Q: What does LDA give for Ti5Cu3 [No. 229] (remark: doubtful: the average over energy may be far from the value at the Fermi level itself, and can even change the other way)?
A: The density of electronic states g(E) within roughly 0.4 eV on either side of the Fermi level is 1.436 states/eV per atom.

Q: What does PBEsol+D3(BJ) give for a neutral lithium-site vacancy in RbLiSe [No. 129] (pure-element reservoirs, 24-atom supercell) (remark: doubtful: it includes the strain energy of another functional's geometry)?
A: The ΔEf is 3.1 eV.

Q: What does HSE06 give for a (10-10)-oriented slab of Y3PtZn3Si2 (with a thickness of about 12 Å, orientation given in the ordered crystal's own axes)?
A: The density of electronic states g(E) within roughly 0.2 eV on either side of the Fermi level is 0.350 states/eV per atom.

Task: estimate the r2SCAN+rVV10 result for a chromium dopant on an yttrium site in AlB2-type yttrium diboride [No. 191] (1 of 8 replaced).
Answer: density of electronic states g(E) within roughly 0.4 eV on either side of the Fermi level 0.246 states/eV per atom, spin polarization around the Fermi energy -13.47 %, total spin magnetic moment of the cell 1.304 Bohr magnetons and maximum atom-resolved spin moment 2.559 Bohr magnetons

Q: What does PBEsol give for the (11-20) surface of BaPtZnIn [R3m] (9.0 Å film)?
A: The work function φ is 3.3 eV.

Q: What does HSE06 give for neutral ruthenium on the yttrium site in Y2RuNi3Ga4 [No. 115] (pure-element reservoirs, 30-atom supercell) (remark: doubtful: it includes the strain energy of another functional's geometry)?
A: The ΔEf is 3.9 eV.

Task: estimate the PBEsol result for a vanadium dopant on a silicon site in Li2CdSiS4 [No. 82] (1 of 4 replaced).
Answer: total spin magnetic moment of the cell 1 Bohr magnetons and maximum atom-resolved spin moment 0.847 Bohr magnetons

Task: estimate the PBEsol result for neutral boron in an interstitial position in Pd4Ga3Ge [No. 146] (calculated in a cell of 32 atoms).
Answer: density of electronic states g(E) within roughly 0.4 eV on either side of the Fermi level 0.295 states/eV per atom